the reaction H2* → 2 H* on Al/Ir-terminated IrAl(110) precovered with 2.9 N(CH3)2 per nm² (1.02 nm² cell) was studied in RPBE//rev-vdW-DF2 (remark: not checked against measurements), where its reaction energy for separately adsorbed reactants and products equals -1.23 eV.

Within HSE06, the F_O-Ca_Zr complex in monoclinic ZrO₂ [P2₁/c] (charge 0, spin 1/2, on the O site with 3 Zr at a mean 2.09 Å, about C1 symmetry, nucleus: Zr with 7 O at 1.99 to 2.35 Å, 2.14 Å from the atom with the most spin) (remark: this charge is never the stable one; the isotropic part is numerically unsure by about 3 MHz; the isotropic part lacks core polarization) is found to have a ⁹¹Zr hyperfine interaction tensor eigenvalue closest to zero of 10.3 MHz, a ⁹¹Zr principal hyperfine coupling constant of intermediate magnitude of 15.3 MHz and an A(⁹¹Zr) principal value (largest in magnitude) of 16.7 MHz.

Within r2SCAN+rVV10, a surface Cu atom (bonded to 8 Cu, and to O of the adsorbate; level with the adsorbate-free surface's top heavy atom; one of 6 alike) beside reacted H2O2 (split into 2 × OH (on Cu)) on bare Cu(100) (coverage 0.99 per nm²) (remark: other products may be lower) is found to have a shortest Cu–Cu bond length of 2.47 Å, a maximum bond distance r_max(Cu–Cu) of 2.59 Å and a surface–adsorbate Cu–O bond length of 2.15 Å.

Within HISS, an As dangling bond (backed by two Ga and one As) near the interface of Al2O3 on As-terminated GaAs(001) (1.2 Å into the GaAs from interface 1, the upper As-terminated (001) face of GaAs against Al2O3, total charge 0, reaction: As-H → bare As + H in a nearby bond) (remark: one path at one site in one model; the bonds that change differ from those named; an end point may not be fully relaxed; the climb out of an intermediate well exceeds this barrier; more than one step, with one saddle converged; not checked against measurements) is found to have an E_a,fwd of 1.27 eV.

Within r2SCAN+rVV10//rev-vdW-DF2, CH3 adsorbed on Mo(321) precovered with 10.8 F per nm² (1.11 nm² cell) (remark: the same calculation in rev-vdW-DF2 missed its lab check on clean surfaces) is found to have an adsorption energy, with more negative values meaning stronger binding of -1.79 eV and a ΔE_ads relative to the clean surface (positive = weaker adsorption) of 1.04 eV.

Within HSE06, an O atom (bonded to 3 Hf at 2.02 to 2.35 Å; 1.8 Å from the defect's centre; 4.9 Å into the amorphous HfO2 from the SiO2/HfO2 interface nearest the channel's lower face) at an O vacancy (charge +2; 4.5 Å into the amorphous HfO2 from the SiO2/HfO2 interface nearest the channel's upper face) in a stack of HfO₂/SiO₂ gate stack on Si(001) (remark: one small model of the interface; includes a wider rearrangement of the stack) is found to have a ground-state intrinsic atomic orbital charge q_IAO of O of -0.78 e.

Within PBEsol, Mn_3/RuO₂(110) (clean surface) (remark: the slab's magnetism may be an artefact; the same calculation in r2SCAN+rVV10 missed its lab check; reactions weren't searched for, so a lower one may exist) is found to have a ΔE (surface-bond-breaking vs lowest-energy intact configuration) of -0.73 eV.

The reaction La(OH)2* + Cl* + H2O(g) → La(OH)3* + HCl(g) at a top La atom (originally bonded to 8 Cl) on LaCl₃(10-10) (1.96 nm² supercell) was studied in rev-vdW-DF2//r2SCAN+rVV10 (remark: not checked against measurements), where its reaction energy ΔE for taking up the ligand equals 0.55 eV.

Within LAK + Landauer transport, Ni substituting for Si at the (113) twin boundary in C54 TiSi₂ (coverage of 2.79 solute atoms per nm², with c the longest axis and a the shortest) (remark: the same calculation in r2SCAN missed its lab check on pure metals' clean boundaries; the solute changed the boundary's structure; may not be converged) is found to have an excess specific resistance relative to the clean boundary of -0.050 fΩ m², an AR of 1.61 fΩ m², a mean electron reflectance of 49.3 % and a Landauer–Büttiker conductance per unit area of 0.3059 ×10¹⁵ S/m².

Within CCSD(T) with measured sublimation enthalpies and rev-vdW-DF2's formation energy of the solid, the reaction Ni(CH2CHCH2)Cp(g) + 2 SiH3CH3(g) → NiSi2(s) + CpH(g) + 3/2 C2H2(g) + 7/2 H2(g) + 2 CH3(g) is found to have an enthalpy change of the reaction at 298 K of 5.44 eV.

Within r2SCAN+rVV10 on rescaled PBEsol geometries, the step along [010] on the (100) surface of Ni [Fm-3m] (unreconstructed, one layer high, from the vicinal (301) surface with terraces 5.2 Å wide) (remark: such dipoles came out smaller than the few measured ones) is found to have a step dipole moment per repeat unit (positive when it reduces the work function) of 0.238 D.

a shorted capacitor of polar (Pca21) Hf0.5Zr0.5O2 (111) between Rh(111) electrodes (6 cation planes thick, ordered alloy, fcc Rh strained to fit the film, abrupt single-domain model, polarization counted from cubic fluorite, with 1/2 O removed and 1/2 F added for each outermost cation at its top interface, polarized toward the top interface, at the interface that the polarization points toward) was studied in r2SCAN+rVV10 (remark: not checked against measurements), where its areal density of contacts between oxygen in the film and rhodium in the electrode equals 4.4 per nm², its length of the shortest contact between oxygen in the film and rhodium in the electrode equals 2.00 Å, its ⟨d⟩ of O(film)–Rh(electrode) contacts equals 2.04 Å, its areal density of contacts between hafnium in the film and rhodium in the electrode equals 15.5 per nm², its length of the shortest contact between hafnium in the film and rhodium in the electrode equals 2.77 Å and its ⟨d⟩ of Hf(film)–Rh(electrode) contacts equals 3.21 Å.

Within r2SCAN+rVV10, the band of the Hf-O stretch of O bonded to three Hf and Si (mixed with the skeletal bend at Si bonded to two Cl, two O and Si; one mode per cell) at the reacting site after the step O-H* + Si2Cl6 → O-Si(SiCl3)Cl2* + HCl (SiCl3 = trichlorosilyl) on hydroxylated monoclinic HfO₂(-111) with terminal and bridging OH densities of 2.3 and 2.3 nm⁻² respectively (1.3 nm² surface cell) (remark: not checked against measurements; the product may have lower forms; less sure, as it couples to atoms that were held) is found to have an infrared band strength per cell for out-of-plane polarisation of 1.8 km/mol.

A freestanding 0.39-nm-thick (111)-oriented thin film of HfN [Fm-3m] (3 atomic layers, symmetric Hf termination) was studied in PBEsol on rescaled r2SCAN geometries (remark: this method missed its lab check on elements' work functions), where its electron work function equals 4.62 eV.

A surface Cl atom (bonded to Si; 1.9 Å below the adsorbate-free surface's top heavy atom) beside intact adsorbed RuO4 on Si₀.₅Ge₀.₅(100)-(2×1) slab whose dimer atoms each carry one Cl (at a coverage of 0.82/nm²) was studied in PBEsol ΔSCF on r2SCAN+rVV10 geometries (remark: its lab check passed, but had no case like this; one random arrangement of the alloy; at best metastable, as a reacted form is lower; a bond of the surface opens), where its BE(Cl 2p3/2) relative to E_vac of the surface prior to adsorption (single-line experimental calibration) equals 204.85 eV.

AlP (F-43m) with Mg on 3.12% of the Al sites (7.6×10²⁰ cm⁻³) (periodic array of neutral dopants, at the undoped r2SCAN lattice, no spin-orbit coupling) was studied in HSE06 on r2SCAN geometries (remark: not checked against measurements), where its Fermi level position below the valence band maximum equals 0.116 eV and its depth of the Fermi level below the CBM equals 2.344 eV.

Within RPBE//rev-vdW-DF2, atomic H adsorbed on Si-terminated PtSi(011) (axes b < a < c) precovered with 6.3 I per nm² (1.58 nm² cell) (remark: the same calculation in rev-vdW-DF2 missed its lab check on clean surfaces; the surface itself rearranges) is found to have a ΔE_f (vs. H₂(g)) of 0.23 eV and a ΔE_ads relative to the clean surface (positive = weaker adsorption) of 0.82 eV.

a vacancy of Sn beside an adatom of H in free-standing monolayer 1T-SnS2 was studied in HSE06 (remark: not checked against measurements), where its formation energy of the neutral defect, referenced to H₂ gas and α-Sn equals 3.58 eV.

The band of the antisymmetric W-F stretch of F bonded to W (the lower in wavenumber of 2 such; one mode per cell) at the reacting site after the step O-SiMe3* + WF6 → O-WF5* + SiMe3F (earlier: SiMe3(NMe2) binds at O-H and loses NMe2 as HNMe2) on (101) surface of α-cristobalite SiO₂ with 4.9 Q³ silanols/nm² (1.6 nm² surface cell) was studied in PBEsol (remark: such values missed their lab check in r2SCAN+rVV10; the product may have lower forms), where its harmonic wavenumber equals 605 1/cm.

The point defect Cr_La in hexagonal La₂O₃ (N↑ − N↓ equivalent to 0 μB at q = +3 and 1 μB at q = +2) was studied in HISS (remark: a lower electronic state was found; the host also self-traps holes; such values missed their lab check), where its vertical valence-band-to-defect transition energy, initial charge +3 equals 2.20 eV.

F randomly substituted for Rh in RhAl [Pm-3m] (24% of Rh sites, equivalent to 11.8 per 100 total lattice sites, no thermal vibrations, isotropic average) was studied in r2SCAN + Kubo-Greenwood on PBEsol geometries (remark: the lattice partly rebuilt itself on relaxing), where its residual electrical resistivity equals 179 micro-ohm cm and its ρ_res/c (c = defect concentration) equals 15 μΩ cm per % of sites.

a free-standing (110) film of 10 cation layers cut from zinc blende (F-43m) ZnO (orientation referred to a 4.5 Å × 4.5 Å × 4.5 Å cell, 2×2 periodic cell, after adsorption of 3 H₂O per 58 Å² on each face) was studied in PBEsol on r2SCAN+rVV10 geometries (remark: not checked against measurements; sensitive to the arrangement of H), where its absolute difference in E_vac between the top and bottom surfaces equals 0.00 eV.

Within r2SCAN+SOC + Boltzmann transport with a constant mean free path, CaCuSn [Imm2] (r2SCAN structure, axes a < c < b) (remark: the same calculation in r2SCAN missed its lab check; so anisotropic that a polycrystal's value can lie far from the mean) is found to have an apparent carrier concentration from the magnitude of the mean Hall coefficient at 295 K of 1.54 ×10²² cm⁻³ and a Hall mobility at 295 K divided by the mean free path in nm of 1.49 cm²/Vs.

a free-standing (111) slab of polar orthorhombic (Pca21) HfO₂ with 6 cation layers (P ∥ c, 1 × (OH⁻ at +P, H⁺ at −P), 2 Gd_Hf + 1 V_O per 45 Å² cell, dopants in the −P surface cation layer) was studied in r2SCAN+rVV10 (remark: this method missed its lab check; includes a lasting rearrangement of the host; the doped film is only metastable with the dopants in the middle), where its energy of segregation from the middle of the film (negative if exothermic) equals -0.871 eV per Gd.

Within r2SCAN on HSE06 geometries, Tc on Ga's site in cubic GaP (charge -1, spin 1/2, about C3v symmetry, nucleus: Ga with 4 P at 2.34 to 2.36 Å, 3.79 Å from the atom with the most spin, mean of 3 alike) is found to have an integrated spin magnetization in the atom's Voronoi volume of 0.003 electrons.

an O vacancy with 2 N in place of 2 O beside it near the interface of SiO2 on the polar faces of GaN (0.7 Å into the amorphous SiO2 from interface 1, the Ga face, (0001), of GaN against SiO2) was studied in HISS (remark: one site in one model; a metastable level in HSE06; involves a charge at which two N have bonded as N2 or its anion; the defect moves or rebonds away from this site; includes a wider rearrangement of the stack; the same calculation in HSE06 missed its lab check), where its energy of the +2/+1 transition level relative to the valence-band edge of GaN equals 0.67 eV.

A surface Ga atom (bonded to 3 O, and to N of the adsorbate; level with the adsorbate-free surface's top heavy atom) beside intact adsorbed SiMe3(NMe2) on adsorbate-free β-Ga₂O₃(010) (at a coverage of 0.73/nm²) was studied in PBEsol ΔSCF on r2SCAN+rVV10 geometries (remark: its lab check passed, but had no case like this; the surface is metastable, as it has a lower form), where its Ga 2p3/2 chemical shift referenced to the substrate's own Ga 2p3/2 line equals -0.13 eV.

The etch step (*N)3SiF + HF(g) → (*N)2SiF2 + *NH (HF breaking the Si-N back bond) on β-Si3N4(10-10) with 4.5 NH2 and 4.5 NH per nm² (1.32 nm² cell) was studied in HSE06-D3(BJ)//r2SCAN+rVV10 with a ωB97M-V cluster correction (remark: not checked against measurements), where its E_ads = E(surface + reactant) − E(surface) − E(reactant) equals -0.91 eV and its reaction energy from separated reactants to product equals -0.36 eV.

a near-interface P vacancy, HfO₂ on In-terminated (001) InP (2.0 Å into the InP from interface 2, the lower cation-terminated (001) face of InP against HfO2, at a site bonded to 4 In) was studied in HSE06 (remark: one site in one model; one charge is only metastable; the defect moves or rebonds away from this site; includes a wider rearrangement of the stack; not converged with the cell's size; this method missed its lab check), where its energy of the -1/-3 transition level relative to the valence-band edge of InP equals 1.70 eV, its E_CBM(InP) − ε(-1/-3) equals -0.37 eV, its thermodynamic transition level ε(-1/-3) relative to the valence band maximum of amorphous HfO₂ equals 3.23 eV, its E_C − E_t (-1/-3, a-HfO₂) equals 2.33 eV, its energy of the -3/-4 transition level relative to the valence-band edge of InP equals 2.24 eV and its E_CBM(InP) − ε(-3/-4) equals -0.91 eV.

Within rev-vdW-DF2 with HSE06 band edges, the point defect Nb_Mg in MgZn₃Se₄ [P-43m] (ordered compound, μ_i set to the pure elements) (remark: not checked against measurements) is found to have a formation energy with the Fermi level at midgap of 2.92 eV and a most stable charge state with the Fermi level at midgap of 1 e.

An O atom (neighbours Zn at 1.89 Å (which has 3 O), Zn at 1.96 Å (4 O), Zn at 2.00 Å (4 O), Zn at 2.04 Å (4 O); 2.74 Å from the defect) at an O vacancy (charge +2; the missing O was bonded to 1 In and 3 Zn; nearest metals Zn at 2.0 Å, Zn at 2.5 Å, In at 2.5 Å, Zn at 2.9 Å and Zn at 3.2 Å) in amorphous InGaZnO4 of low density (4.75 g/cm³) was studied in r2SCAN with half a core hole (remark: such values missed their lab check; a learned potential made the glass), where its chemical shift of the O K absorption edge onset vs. the same atom with the defect absent equals 0.17 eV and its centre-of-gravity shift of the O K-edge absorption spectrum with respect to the same atom in the defect-free cell equals -0.13 eV.

gaseous GaH2(NH3) (name: amminedihydridogallium) was studied in binary-encounter-Bethe (BEB) theory on G0W0 levels//ωB97X-D3(BJ) (remark: this method missed its lab check), where its total electron ionization (EI) cross-section maximum equals 8.04 Å².